perovskite SrTiO3 with 3 Nd for Sr and 3 Al for Ti in 8 formula units (one quasi-random cell, stress-free) was studied in DFT-LDA (remark: not checked against measurements), where its energy with respect to 0.625 SrTiO3 + 0.375 NdAlO3 in their perovskite phases equals 58.7 meV per formula unit.